Calculated properties

Within PBEsol+DMFT, CoGaGe(110) [F$\bar{4}$3m] (5.9 Å thin film) is found to have a largest lasting moment of a d shell in the paramagnet of 0.236 μB, a largest instantaneous moment of a d shell of 1.407 μB and a mass enhancement of the quasiparticles of 1.357.